Calculated properties

r2SCAN+rVV10 gives Ga2BiAs (I-42d) an interband part of Im ε(ω) at a photon energy of 0.5 eV of 3.1, an interband part of Im ε(ω) at a photon energy of 0.75 eV of 3.2, an interband part of Im ε(ω) at a photon energy of 1 eV of 3.6, an interband part of Im ε(ω) at a photon energy of 1.25 eV of 4.8, an interband part of Im ε(ω) at a photon energy of 1.5 eV of 13 and an interband part of Im ε(ω) at a photon energy of 2 eV of 17.
r2SCAN gives Mg5AuIn4 (P4/mmm) an interband part of Im ε(ω) at a photon energy of 0.5 eV of 30, an interband part of Im ε(ω) at a photon energy of 0.75 eV of 25, an interband part of Im ε(ω) at a photon energy of 1 eV of 41, an interband part of Im ε(ω) at a photon energy of 1.25 eV of 48, an interband part of Im ε(ω) at a photon energy of 1.5 eV of 21 and an interband part of Im ε(ω) at a photon energy of 2 eV of 14.
r2SCAN+rVV10 predicts that BaAl (P63/mmc) has an interband part of Im ε(ω) at a photon energy of 0.5 eV of 34, an interband part of Im ε(ω) at a photon energy of 0.75 eV of 23, an interband part of Im ε(ω) at a photon energy of 1 eV of 18, an interband part of Im ε(ω) at a photon energy of 1.25 eV of 20, an interband part of Im ε(ω) at a photon energy of 1.5 eV of 15 and an interband part of Im ε(ω) at a photon energy of 2 eV of 13.
r2SCAN predicts that HfMnCo4 (F-43m) has an interband part of Im ε(ω) at a photon energy of 3 eV of 16 and an interband part of Im ε(ω) at a photon energy of 5 eV of 9.4.
r2SCAN gives Ba2AlTe3O12 (R-3m) an interband part of Im ε(ω) at a photon energy of 3 eV of 0.09 and an interband part of Im ε(ω) at a photon energy of 5 eV of 2.1.
r2SCAN predicts that Rb3LiTl2F9 (P-3m1) has an interband part of Im ε(ω) at a photon energy of 3 eV of 0.00 and an interband part of Im ε(ω) at a photon energy of 5 eV of 2.2.
r2SCAN+rVV10 gives La6CBi2 (Fm-3m) an interband part of Im ε(ω) at a photon energy of 0.5 eV of 77, an interband part of Im ε(ω) at a photon energy of 0.75 eV of 38, an interband part of Im ε(ω) at a photon energy of 1 eV of 21, an interband part of Im ε(ω) at a photon energy of 1.25 eV of 15, an interband part of Im ε(ω) at a photon energy of 1.5 eV of 12 and an interband part of Im ε(ω) at a photon energy of 2 eV of 10.
r2SCAN gives Y2PdZn3Al4 (P-4m2) an interband part of Im ε(ω) at a photon energy of 0.5 eV of 57, an interband part of Im ε(ω) at a photon energy of 0.75 eV of 30, an interband part of Im ε(ω) at a photon energy of 1 eV of 26, an interband part of Im ε(ω) at a photon energy of 1.25 eV of 22, an interband part of Im ε(ω) at a photon energy of 1.5 eV of 19 and an interband part of Im ε(ω) at a photon energy of 2 eV of 19.